Calculated properties

amorphous In-Ga mixed oxide with a molar In-to-Ga ratio of 1:2, Ga atom (bonded to 4 O; 2.94 Å from the defect) at interstitial H (charge -1; as H on metal; nearest metals In at 1.8 Å, In at 2.0 Å, Ga at 2.7 Å, Ga at 2.9 Å and Ga at 3.0 Å) / HSE06 on r²SCAN geometries (remark: such values missed their lab check; a learned potential made the glass; usually not the lowest form at this charge) / quadrupole coupling C_Q of ⁷¹Ga 16.3 MHz
Ga2O3 in the amorphous phase, Ga atom (bonded to 5 O; 3.75 Å from the defect) at interstitial H (charge -1; as a hydroxyl; nearest metals Ga at 2.4 Å, Ga at 2.6 Å, Ga at 2.8 Å, Ga at 2.8 Å and Ga at 2.9 Å) / r2SCAN (remark: such values missed their lab check; a learned potential made the glass; metals trap two of the electrons) / quadrupole coupling C_Q of ⁷¹Ga 17.1 MHz / field-gradient asymmetry η 0.26
amorphous In-Ga-Zn oxide (In:Ga:Zn = 2:3:1), Ga atom (bonded to 4 O at 1.83 to 1.86 Å), defect-free, quenched sample 8 / r²SCAN with semicore states (remark: such values missed their lab check; a learned potential made the glass) / quadrupole coupling C_Q of ⁷¹Ga 11.7 MHz
amorphous Ga-Zn oxide (Ga:Zn = 5:1), Ga atom (bonded to 4 O; 3.96 Å from the defect) at an O vacancy holding one H (charge +1; as H on metal; the missing O was bonded to 3 Ga; nearest metals Ga at 1.8 Å, Ga at 2.3 Å, Ga at 3.1 Å, Zn at 3.1 Å and Ga at 3.5 Å) / HSE06 on r²SCAN geometries (remark: such values missed their lab check; a learned potential made the glass; the sign means little, as η is near 1) / quadrupole coupling C_Q of ⁷¹Ga -20.1 MHz
amorphous Ga-Zn mixed oxide with a molar Ga-to-Zn ratio of 2:1, Ga atom (bonded to 4 O; 2.00 Å from the defect) at an O vacancy (charge +2; the missing O was bonded to 2 Ga and 1 Zn; nearest metals Ga at 2.0 Å, Ga at 2.3 Å, Zn at 2.5 Å, Ga at 3.1 Å and Ga at 3.4 Å) / r2SCAN (remark: such values missed their lab check; a learned potential made the glass; includes a lasting rearrangement of the glass) / quadrupole coupling C_Q of ⁷¹Ga 21.3 MHz / field-gradient asymmetry η 0.76
amorphous In-Ga-Zn-O (In:Ga:Zn = 3:2:1), Ga atom (bonded to 4 O; 3.05 Å from the defect) at an O vacancy (charge +2; the missing O was bonded to 3 In; nearest metals In at 2.0 Å, In at 2.3 Å, In at 2.4 Å, Ga at 3.1 Å and Ga at 3.4 Å) / LAK on r²SCAN geometries (remark: such values missed their lab check; a learned potential made the glass) / quadrupole coupling C_Q of ⁷¹Ga -11.7 MHz
amorphous In-Ga mixed oxide with a molar In-to-Ga ratio of 1:1, Ga atom (bonded to 4 O; 3.97 Å from the defect) at an O vacancy with one H 2.4 Å away (charge -1; as H on metal; the missing O was bonded to 1 In and 2 Ga; the metals nearest to the vacant site are Ga at 1.3 Å, In at 1.9 Å, Ga at 2.2 Å, Ga at 3.6 Å and In at 3.6 Å) / HSE06 on r²SCAN geometries (remark: such values missed their lab check; a learned potential made the glass; metals trap two of the electrons, and in HSE06 such forms are almost never as stable as charge +1) / quadrupole coupling C_Q of ⁷¹Ga -8.2 MHz
amorphous In-Ga-Zn-O (In:Ga:Zn = 1:2:1), Ga atom (bonded to 5 O; 3.14 Å from the defect) at interstitial H (charge -1; as H on metal; nearest metals Ga at 1.5 Å, Zn at 2.3 Å, Ga at 3.1 Å, Ga at 3.2 Å and Ga at 3.2 Å) / r2SCAN (remark: such values missed their lab check; a learned potential made the glass; usually not the lowest form at this charge) / quadrupole coupling C_Q of ⁷¹Ga 11.1 MHz / field-gradient asymmetry η 0.63
amorphous In-Ga mixed oxide with a molar In-to-Ga ratio of 1:5, Ga atom (bonded to 4 O; 3.62 Å from the defect) at an O vacancy holding one H (charge +1; as H on metal; the missing O was bonded to 4 Ga; nearest metals Ga at 1.9 Å, Ga at 2.2 Å, Ga at 2.3 Å, Ga at 2.5 Å and Ga at 3.3 Å) / HSE06 on r²SCAN geometries (remark: such values missed their lab check; a learned potential made the glass) / quadrupole coupling C_Q of ⁷¹Ga 18.7 MHz
amorphous Ga-Zn mixed oxide with a molar Ga-to-Zn ratio of 1:1, Ga atom (bonded to 5 O; 3.83 Å from the defect) at an O vacancy holding one H (charge -1; as H on metal; the missing O was bonded to 1 Ga and 3 Zn; nearest metals Zn at 1.7 Å, Ga at 1.7 Å, Zn at 1.8 Å, Zn at 2.1 Å and Zn at 3.7 Å) / HSE06 on r²SCAN geometries (remark: such values missed their lab check; a learned potential made the glass; it may ionize in a larger cell; metals trap two of the electrons) / quadrupole coupling C_Q of ⁷¹Ga 18.3 MHz
amorphous Ga-Zn oxide (Ga:Zn = 1:2), Ga atom (bonded to 4 O; 2.71 Å from the defect) at interstitial H (charge -1; as H on metal; nearest metals Zn at 1.7 Å, Zn at 1.7 Å, Zn at 2.6 Å, Ga at 2.7 Å and Zn at 2.7 Å) / LAK on r²SCAN geometries (remark: such values missed their lab check; a learned potential made the glass; usually not the lowest form at this charge) / quadrupole coupling C_Q of ⁷¹Ga 16.6 MHz
amorphous In-Ga-Zn-O (In:Ga:Zn = 1:3:6), Ga atom (neighbours O at 1.86, 1.86, 1.87 and 1.90 Å; nearest metal Zn at 2.76 Å; 1.98 Å from the defect) at an O vacancy (charge +2; the missing O was bonded to 2 Ga and 1 Zn; nearest metals Ga at 2.0 Å, Zn at 2.5 Å, Zn at 3.1 Å, Ga at 3.2 Å and Zn at 3.4 Å) / HSE06 on r²SCAN geometries (remark: such values missed their lab check; a learned potential made the glass; includes a lasting rearrangement of the glass) / quadrupole coupling C_Q of ⁷¹Ga 30.2 MHz / field-gradient asymmetry η 0.35
amorphous In-Ga-Zn-O (In:Ga:Zn = 1:4:1), Ga atom (bonded to 4 O at 1.81 to 1.86 Å), quenched sample no. 4, free of defects / r²SCAN with semicore states (remark: such values missed their lab check; a learned potential made the glass) / quadrupole coupling C_Q of ⁷¹Ga -16.6 MHz
amorphous InGaZnO4, Ga atom (neighbours O at 1.89, 1.91, 1.94 and 1.99 Å; H at 1.67 Å; nearest metal Ga at 2.88 Å; 1.67 Å from the defect) at interstitial H (charge -1; as H on metal; nearest metals Ga at 1.7 Å, Zn at 1.7 Å, Zn at 2.7 Å, Ga at 3.3 Å and Ga at 3.3 Å) / r2SCAN (remark: such values missed their lab check; a learned potential made the glass; usually not the lowest form at this charge; includes a lasting rearrangement of the glass) / quadrupole coupling C_Q of ⁷¹Ga 17.6 MHz / field-gradient asymmetry η 0.38
amorphous In-Ga-Zn-O (In:Ga:Zn = 1:3:2), Ga atom (bonded to 5 O; to 6 O without the defect; 3.91 Å from the defect) at interstitial H (charge +1; as a hydroxyl; nearest metals Ga at 2.5 Å, Ga at 2.5 Å, Ga at 3.3 Å, Zn at 3.4 Å and Ga at 3.5 Å) / r2SCAN (remark: such values missed their lab check; a learned potential made the glass) / quadrupole coupling C_Q of ⁷¹Ga 12.7 MHz / field-gradient asymmetry η 0.67
amorphous In-Ga mixed oxide with a molar In-to-Ga ratio of 2:1, Ga atom (bonded to 4 O; 2.97 Å from the defect) at an O vacancy holding one H (charge -1; as H on metal; the missing O was bonded to 2 In and 1 Ga; nearest metals Ga at 1.6 Å, In at 1.9 Å, In at 2.4 Å, In at 3.1 Å and Ga at 3.1 Å) / HSE06 on r²SCAN geometries (remark: such values missed their lab check; a learned potential made the glass; metals trap two of the electrons, and in HSE06 such forms are almost never as stable as charge +1; the sign means little, as η is near 1) / quadrupole coupling C_Q of ⁷¹Ga -18.5 MHz